Computed values

Formula; Space group; System; Method; Remark; E_vac − EF [eV]; expt.
MgLaNi2Ga2; P-3m1; (11-20) surface, 6.3 Å film; HSE06; -; 3.85; -
ordered YPt2In0.5Al0.5; P-3m1; (10-10) slab, t_film = 3.8 Å; PBEsol; -; 3.70; -
SrPtZn; -; (10-10) film, about 12 Å thick (on the ordered crystal's own axes), with Ba for the outermost Sr; r²SCAN; -; 1.83; -
hafnium nitride (HfN); P63/mmc; (10-10) slab, t_film = 8.1 Å; r²SCAN; -; 3.94; HfN (Fm-3m): work function = 3.7 eV
V5Mo; C2/m; (110) surface, 11.0 Å film; HISS; -; 4.01; -
Co4NiAl5; P4/mmm; (110) slab, t_film = 6.0 Å; PBEsol; -; 4.89; -
CaSc4Zn5; P4/mmm; (101) slab, t_film = 9.9 Å; r²SCAN; -; 3.46; -
HfCo6Ga5; Cmmm; (010) surface, 12.2 Å film; r²SCAN; -; 4.80; -
TiVInC; P63mc; (11-20) slab, t_film = 7.6 Å; r²SCAN; -; 3.67; -
V5Cu; Cmmm; (010) slab, t_film = 18.0 Å; HSE06; -; 4.66; -
MnCo2Se6; C2/m; isolated sheet, 2 ML; MS-B86bl; -; 5.40; -
MnFeCoNi; I-4m2; (100) slab, t_film = 6.9 Å; r²SCAN; doubtful; 4.60; -
Ta6Nb; -; thin (100)-oriented layer, roughly 10 Å in thickness, corresponding to a {210} face of the cubic parent; PBEsol; -; 4.18; -
Co2PtSi2; -; thin (100)-oriented layer, roughly 13 angstroms thick, using the ordered phase's crystallographic axes, outermost cobalt atoms replaced by nickel; r²SCAN; -; 5.05; -
Zr2Zn3; Fdd2; (100) slab, t_film = 9.3 Å; PBEsol; -; 3.85; -
ThNiSi; I41md; (110) slab, t_film = 10.0 Å; r²SCAN+rVV10; -; 3.58; -
Ba2CuZn; P63/mmc; (10-10) surface, 11.5 Å film; r²SCAN; -; 2.56; -
YInBi2; -; thin (110)-oriented layer, approx. thickness 9 Å, Sc instead of the outermost Y; PBEsol; -; 3.97; -
Hf3TaNb2C6; C2/m; (010) surface, 4.8 Å film; HSE06; -; 3.80; -
MoAl; Fd-3m; (001) surface, 7.7 Å film; r²SCAN+SOC; -; 4.07; -
SrCa2Au; P4mm; (110) slab, t_film = 10.6 Å; HSE06; -; 2.74; -
WSnF5; C2/c; (100) slab, t_film = 8.4 Å; TASK; -; 3.75; -
NbCu2; P6/mmm; (11-20) slab, t_film = 6.4 Å; HSE06; -; 4.68; -
Ba2Pt6GeAs; R-3m; (11-20) slab, t_film = 10.0 Å; HISS; -; 4.28; -